formula, symmetry, method, remark, result
V2W4O17, C2/m, r2SCAN, -, area fraction of the dominant facet family in the Wulff shape 62 %
AgNiO2, P2_1/m, r2SCAN, -, area fraction of the dominant facet family in the Wulff shape 67 %
Sc4GeSe3, I4/mmm, r2SCAN+rVV10, 90% if the elements aren't told apart, area fraction of the dominant facet family in the Wulff shape 59 %
Cs2Ba3Mo3Re2O20, Cc, r2SCAN, -, area fraction of the dominant facet family in the Wulff shape 63 %
Cs2Mg5(BF4)12, P-1, r2SCAN, -, area fraction of the dominant facet family in the Wulff shape 64 %; Wulff shape flatness 3.49; Wulff shape elongation 1.05; formation energy E_f of 5 nm NPs -3.257 eV atom⁻¹
ordered LaIn0.5Al0.5TaO5, C2/c, r2SCAN, -, area fraction of the dominant facet family in the Wulff shape 90 %; Wulff shape flatness 16.37; Wulff shape elongation 1.07
Zr10Pb3B16, P3m1, r2SCAN, -, area fraction of the dominant facet family in the Wulff shape 83 %; area-weighted mean surface energy from the Wulff construction 0.62 J/m^2
Ge7Nb3N12, P6_3/mcm, r2SCAN, -, area fraction of the dominant facet family in the Wulff shape 87 %; Wulff shape elongation 1
Gd2O3, P6_3mc, r2SCAN+rVV10, -, area fraction of the dominant facet family in the Wulff shape 53 %; Wulff shape elongation 1; formation energy E_f of 5 nm NPs -3.562 eV atom⁻¹
Tl2TaV5O16, Pm, r2SCAN, -, area fraction of the dominant facet family in the Wulff shape 61 %; Wulff shape elongation 1.08
Na3LiSi3B9, R-3m, r2SCAN, -, area fraction of the dominant facet family in the Wulff shape 72 %; Wulff shape flatness 5.19; Wulff shape elongation 1; particle sphericity from the Wulff construction 0.61
ordered Rb0.5Li0.5MgAlV2Si8O24, P-1, r2SCAN, -, area fraction of the dominant facet family in the Wulff shape 89 %; Wulff shape flatness 13.37; Wulff shape elongation 1.77; particle sphericity from the Wulff construction 0.32